First-principles data

KSn2Cl5 (I4/mcm) by DFT (PBE) → calculated smallest direct gap 3.129 eV
Tl2In2IClBr2 (P4mm), -1.2% uniaxial strain along [110] by DFT (PBE) → volume per atom 35 Å^3/atom